First-principles data

Compound	Symmetry	Case	Method	Remark	Result	measured
BaGe3	P6_3/mmc, hexagonal	-	DFT-PBEsol	-	ΔH_f -0.43 eV per atom	-
Sc2In2AlN5	Imm2, orthorhombic	-	DFT-PBE	-	mean atomic volume 11.6 Å^3/atom	-
TiNbO4	-	(100) thin film, thickness ≈ 13 Å, indexed as {110} in the underlying tetragonal cell, S substituted for the outermost O	HSEsol	doubtful: this k-mesh is coarse for a metal	vacuum work function 5.53 eV	-
FeB-type TiSi	Pnma	(001) surface, 10.0 Å film	BLYP	doubtful: it includes the strain energy of another functional's geometry	E_surf 1.84 J/m2	-
Mg3P2	P-3m1	(11-20) surface, 8.3 Å film	DFT-PBEsol	-	average nearest-neighbor distance ⟨d_NN⟩ 2.544 Å; height difference between the highest and lowest nuclei in the film 6.385 Å; shortest interatomic distance 2.502 Å	-
PtS (platinous sulfide)	P4_2/mmc, tetragonal	(1 0 1) facet, t_film = 18.1 Å	DFT-PBEsol	-	ionization energy 5.40 eV	-
CuFeI4	P2/m, monoclinic	2D sheet, 2-layer	DFT (LDA)	-	vacuum work function 5.56 eV	-
(1 1 0)-oriented TaNbRu2 surface	P4/mmm, tetragonal	t_film = 6.5 Å	DFT-PBE	-	E_surf 2.35 J/m2	-
(1 0 0)-oriented θ-aluminium oxide surface	-	t_film = 11.5 Å	hybrid DFT (HSE06)	-	calculated bandgap 6.10 eV	bulk Al2O3 (θ, C2/m): band gap 7.4 eV
HfZrTiN3	P3m1, trigonal	neutral Ti-site vacancy (V_Ti), 24-atom supercell, referenced to the pure elements	DFT-PBEsol	-	formation energy 3.58 eV	-
CuSe (cupric selenide)	F-43m, cubic	(1 1 0) facet, t_film = 9.6 Å	DFT-PBEsol	-	electronic density of states near the Fermi level (within about 0.2 eV) 0.765 states/eV per atom	-
Pt2Sn3	P63/mmc	(0001) surface, 19.5 Å film	DFT (LDA)	doubtful: it includes the strain energy of another functional's geometry	E_surf 0.97 J/m2	-
HgZnSeTe	P3m1, trigonal	-	DFT-PBEsol	doubtful	G_H 17.06 GPa; Hill Young's modulus E_H 46.05 GPa; C11 72.92 GPa; C12 42.62 GPa; C13 33.31 GPa; C33 95.78 GPa	-
GaAl5P6	P3m1, trigonal	neutral Al-on-P antisite (Al_P) (site 5 of 6), 36-atom supercell, referenced to the pure elements	DFT-PBEsol	-	formation energy 3.34 eV	-
CsPbBr2Cl	P4/mmm, tetragonal	-	DFT (LDA)	doubtful	orientationally averaged electronic relative permittivity ε_r,∞ 4.278; static refractive index n(0) averaged over directions 2.068	-
Mo2STe3	P3m1, trigonal	-	rev-vdW-DF2	-	calculated largest gap near E_F 0.243 eV; calculated HOMO-LUMO energy gap ΔE_HL 0.243 eV	-
Bi2ScFeO6	R3, rhombohedral	-	hybrid DFT (HSE06)	-	calculated bandgap 3.35 eV	-
In2GaAlO6	R3, rhombohedral	-	DFT-PBEsol	-	electron effective mass m* 0.23 m_e	-
IrPtO4	P-42_1m, tetragonal	P substitutional on O (P_O) (next to 1 Ir and 2 Pt), 1 in every 16 substituted	DFT-PBE	-	substitution energy E_sub 1.69 eV	-
TiRuNiAl	P4mm	(110) surface, 10.7 Å film	DFT (LDA)	-	vacuum work function 4.75 eV	-
GeHf5N8	Pm, monoclinic	neutral Hf-site vacancy (V_Hf) (site 3 of 5), 28-atom supercell, referenced to the pure elements	DFT-PBEsol	-	formation energy 9.52 eV	-
ZrMoSe4	P-6m2, hexagonal	neutral interstitial O atom (O_i), 24-site supercell	r²SCAN+rVV10	-	max. displacement of host atoms 0.670 Å	-
(0 0 1)-oriented scheelite-type lead molybdenum oxide surface	-	t_film = 15.4 Å	r²SCAN+rVV10	-	E_vac − E_CBM 4.38 eV	-
FeCoPt6Ni4	I4/mmm, tetragonal	-	DFT-PBE	-	net spin moment 0.79 Bohr magnetons per atom	-